[r2SCAN] tetragonal LaPtCuSn2 [P4/nmm, No. 129]: electric field gradient V_zz at La = 7.15 ×10²¹ V/m², EFG asymmetry (La) = 0.00, La NQCC (absolute value) = 35.6 MHz, position of the highest-frequency peak in the lanthanum NQR spectrum = 7.64 MHz, electric field gradient V_zz at Cu = -2.04 ×10²¹ V/m², EFG asymmetry (Cu) = 0.00
[r2SCAN] orthorhombic NiPt5 [Cmmm, No. 65]: electric field gradient V_zz at Ni = -7.46 ×10²¹ V/m², EFG asymmetry (Ni) = 0.34, Ni NQCC (absolute value) = 29.2 MHz, position of the highest-frequency peak in the nickel NQR spectrum = 14.9 MHz
[r2SCAN] MgMn2S4 [I41/amd]: electric field gradient V_zz at Mg = 0.61 ×10²¹ V/m², EFG asymmetry (Mg) = 0.00, Mg NQCC (absolute value) = 2.91 MHz, position of the highest-frequency peak in the magnesium NQR spectrum = 0.874 MHz, electric field gradient V_zz at Mn = 1.19 ×10²¹ V/m², EFG asymmetry (Mn) = 0.32
[r2SCAN+rVV10] monoclinic Tl3Pb2PaS6 [C2/m, No. 12]: electric field gradient V_zz at Pb = -2.22 ×10²¹ V/m², EFG asymmetry (Pb) = 0.30, electric field gradient V_zz at Pa = 4.95 ×10²¹ V/m², EFG asymmetry (Pa) = 0.91